Simulation summary

| crystal | symmetry | system | functional | result |
|---|---|---|---|---|
| AlPt₂La | R3̄m, No. 166 | - | PET-OMat-S (machine-learned potential) | lowest optical phonon at the zone centre (negative if imaginary) 85.06 cm⁻¹ |
| Ga₃CoY₂ | Cm, No. 8 | - | PET-OMat-S (machine-learned potential) | lowest optical phonon at the zone centre (negative if imaginary) 70.46 cm⁻¹ |
| AuYSi | P6̄m2, No. 187 | - | SevenNet-l3i5 (machine-learned potential) | lowest optical phonon at the zone centre (negative if imaginary) 94.63 cm⁻¹ |
| GaCuRhTi | F4̄3m, No. 216 | ε_biax = +2.4% in the (111) plane | PET-OMat-S (machine-learned potential) | lowest optical phonon at the zone centre (negative if imaginary) 79.94 cm⁻¹ |
| AlGaIn₂P₄ | P3m1, No. 156 | 2 GPa | GFN1-xTB (tight binding) | lowest optical phonon at the zone centre (negative if imaginary) 37.73 cm⁻¹ |
| ZnMgSeS | P1, No. 1 | - | DFT-PBEsol | lowest optical phonon at the zone centre (negative if imaginary) 54.01 cm⁻¹; mean electronic relative permittivity 5.886; long-wavelength refractive index (mean over directions) 2.426 |
| HfThCl8 | I-4m2 | - | DFT-HSE06 | lowest optical phonon at the zone centre (negative if imaginary) 39.76 cm⁻¹ |
| InGeTe₂ | R3̄m, No. 166 | (0001) biaxial strain, ε∥ = +3%, ε⊥ = 0 | BEEF-vdW | lowest optical phonon at the zone centre (negative if imaginary) -53.84 cm⁻¹ |
| AlInCu₂TeSe₃ | P1, No. 1 | - | DFT-PBEsol | lowest optical phonon at the zone centre (negative if imaginary) 56.15 cm⁻¹ |
| Ge₅C | P3m1, No. 156 | - | DFT-PBEsol | lowest optical phonon at the zone centre (negative if imaginary) 55.98 cm⁻¹ |
| Nb₂Zr₃TiN₆ | P6̄m2, No. 187 | - | PET-MAD-S 1.6 (machine-learned potential) | lowest optical phonon at the zone centre (negative if imaginary) 84.88 cm⁻¹ |
| La3SnO | Pm-3m | -0.8% biaxial strain in the (001) plane | DFT (LDA) | lowest optical phonon at the zone centre (negative if imaginary) 96.20 cm⁻¹ |